{"formula": "gamma-CuTi-type TiAg(100) surface", "case": "5.8 Å film", "xc": "DFT-PBE", "surface energy σ [J m⁻²]": 1.6}
{"formula": "L12 Ni3Fe(111) surface", "case": "8.2 Å film", "xc": "WC", "magnetic moment [μB/atom]": 1.2}